Compound; Method; Unrelaxed work of adhesion [J/m^2]; Monolayer–substrate separation [Å]; Work function Φ of the contact [eV]; ΔE_vac on adding the sheet [eV]
monolayer WSSe (Se side down) on PdBi2; r²SCAN+rVV10; 0.331; 3.619; 3.813; 0.861